First-principles data

Crystal; Case; Method; Remark; Result
amorphous HfO2 with 6.7 OH per nm²; "HfCl4 adsorbed on a full inhibitor layer of butylamine (bound by BuNH2 + OH* → C4H10N* + H2O; 4.2 per nm²), less one molecule per cell,, 1.19 nm² cell"; transition-state theory on rev-vdW-DF2//r²SCAN+rVV10; "not checked against measurements; one patch of a glass that a learned potential made; with estimated vibrations"; "Arrhenius Ea for molecular desorption at 250 °C 1.67 eV; log10 k_des (k_des in s⁻¹) for desorption of the intact molecule at 150 °C -2.7; log10 k_des (k_des in s⁻¹) for desorption of the intact molecule at 250 °C 1.1; log10 k_des (k_des in s⁻¹) for desorption of the intact molecule at 350 °C 3.7"
amorphous SiO2 surface with an OH density of 4.1 nm⁻²; "H2O adsorbed on a full inhibitor layer of acetic acid (bound by AcOH + OH* → C2H3O2* + H2O; 3.4 per nm²), 1.45 nm² supercell"; transition-state theory on HSE06-D3(BJ)//r²SCAN+rVV10; "r2SCAN+rVV10 missed its lab check on layers' densities and losses; one patch of a glass that a learned potential made; the slab has a lower form"; "Arrhenius Ea for molecular desorption at 250 °C 0.42 eV; log10 k_des (k_des in s⁻¹) for desorption of the intact molecule at 150 °C 11.0; log10 k_des (k_des in s⁻¹) for desorption of the intact molecule at 250 °C 12.0; log10 k_des (k_des in s⁻¹) for desorption of the intact molecule at 350 °C 12.7; log10 k_des (k_des in s⁻¹) for desorption of the intact molecule at 450 °C 13.1"